## Mo(110), with half a layer of O in threefold hollows (2×1), then modified (added Cl: 7.2 per nm²), recoil ejection of Cl from the surface, kick along the outward normal to the Cl atom, which has 3 Cl-Mo bonds to the surface and is outermost, 1.12 nm² cell at 0 K
DFT (r2SCAN) results
pre-kick mean Cl-Mo bond length to the surface: 2.62 Å
initial Bader charge of the Cl recoil atom: -0.47 e
average Bader charge on the bonded Mo neighbours prior to recoil: 0.70 e